Calculated properties

Q: What does HSE06 give for an O vacancy near the SiO2/Si0.75Ge0.25(001) interface, Si0.75Ge0.25 coherently strained to Si (within a-SiO2, 2.1 Å beyond interface 2, first shell of 2 Si) (remark: one site in one model; this method missed its lab check)?
A: The defect effective U parameter centered on charge state +1 is -1.61 eV.

Q: What does LDA give for wurtzite AlN alloyed with Mg and V at 16.7% and 8.33% of the cation sites, respectively (zero stress, one Al36Mg8V4N48 SQS supercell, coherent switching path through the planar layered-hexagonal structure) (remark: the same calculation in r2SCAN+rVV10 missed its lab check; real films switch at far lower fields)?
A: The forward-switching intrinsic E_c, from the steepest gradient of the energy–polarization path is 19.1 MV/cm and the intrinsic switching field from the maximum slope of the energy path, backward is 18.1 MV/cm.

Task: estimate the dielectric-dependent range-separated hybrid r²SCAN result for interstitial S inside the layer in free-standing monolayer 1T-PtS2 (remark: a further charge may be stable).
Answer: preferred charge state when the Fermi level lies at the middle of the band gap 0.00 e, most positive stable charge state 1 e and minimum stable defect charge q_min -1 e

Q: What does ωB97M-V//r²SCAN+rVV10 give for the reaction Al* + 3 F* + NMe3(g) → Al vacancy + AlF3(NMe3)(g) at a top Al atom (originally bonded to 3 O and 3 F) on fluorinated α-Al2O3(0001) with 15.3 F/nm² (1.37 nm² supercell) (remark: not checked against measurements)?
A: The overall reaction energy per atom removed is 2.61 eV.

Task: estimate the r²SCAN+rVV10 with PBEsol's Born charges and ε∞ result for oxygen-deficient Pb-doped rutile TiO2 (1 Ti-site Pb and 1 O vacancy in 12 f.u.) (lowest arrangement found, stress-free, space group Pm, the ideal rutile cell's axes a ≤ b, single domain at 0 K and fixed strain) (remark: this method missed its lab check; the rutile cell is partly reconstructed; the rutile cell can't hold a distortion that may lower it; the cell is polar, so this may be a frozen ferroelectric's response; undoped rutile TiO2 comes out much too soft).
Answer: smallest principal component of the static permittivity tensor 73.9, intermediate principal static relative permittivity 78.8 and static dielectric constant ε_s (largest principal component) 171

Q: What does ωB97M-V//ωB97X-D3(BJ) give for the gas-phase dissociation Zr(CH2tBu)Cl3⁻ → Zr(CH2tBu)Cl2⁻ + Cl (remark: not checked against measurements; a ground state's spin is unsure)?
A: The energy of dissociation at 0 K is 5.28 eV.

Q: What does RPBE give for grain-boundary C in fcc Rh, S11 (113)[1-10] symmetric tilt boundary (areal solute density 1/0.84 nm⁻²) (remark: the same calculation in r2SCAN missed its lab check)?
A: The segregation energy at the most stable site, relative to an interstitial site in bulk Rh (negative = favorable segregation) is -0.23 eV.

Task: estimate the HSE06 result for Mg substituting for Ga adjacent to a missing Ga atom in wurtzite gallium nitride (charge -1, spin 3/2, about C1 symmetry, nucleus: Ga with 4 N at 1.89 to 1.96 Å, 1.89 Å from the atom with the most spin) (remark: the isotropic part lacks core polarization).
Answer: Fermi contact term for ⁶⁹Ga -36.7 MHz and ⁶⁹Ga anisotropic hyperfine parameter b (A∥ = a + 2b) 0.75 MHz

Task: estimate the B2GP-PLYP-D3(BJ)//ωB97X-D3(BJ) result for gaseous PdO⁺ (quartet, cation of: palladium monoxide) (remark: the doublet is spin-contaminated, so the true gap may differ much).
Answer: electronic energy of the S = 1/2 state relative to the S = 3/2 state 0.43 eV

Q: What does r²SCAN give for O on N's site in β-Si3N4 in P63/m (on the N site with 3 Si neighbours at a mean 1.73 Å, net spin 1 μB at charge 0 and 0 μB at charge -1) (remark: one charge is never the lowest (negative U); such values missed their lab check)?
A: The spectral width of the emission at T = 0 K (h⁺ capture, initial q = -1) is 0.63 eV.

Q: What does r²SCAN on HSE06 geometries give for interstitial F next to interstitial H in monoclinic ZrO2 in P21/c (charge -1, spin 1/2, about C1 symmetry, nucleus: Zr with 7 O at 2.11 to 2.30 Å and 1 H at 2.43 Å, with the most spin) (remark: hardly checked against measurements for such a metal; this charge is never the stable one; the orbital term is left out, and may be large; the isotropic part lacks core polarization; in a test radical the isotropic part was over 25% off the all-electron value)?
A: The b(⁹¹Zr) (axial hf coupling, A∥ = a + 2b) is -8.01 MHz.

Q: What does transition-state theory on PBE0-D3(BJ) give for the gas-phase reaction Ge2H6 + NH3 → GeH2(GeH3)(NH2) + H2 (remark: not checked against measurements; the barrier from the reactants' complex may be much higher)?
A: The log10(k′/s⁻¹), with k′ the pseudo-first-order rate constant at 100 Pa co-reactant and 200 °C is -17.5, the log10(k′/s⁻¹), with k′ the pseudo-first-order rate constant at 100 Pa co-reactant and 300 °C is -13.9 and the log10(k′/s⁻¹), with k′ the pseudo-first-order rate constant at 100 Pa co-reactant and 400 °C is -11.3.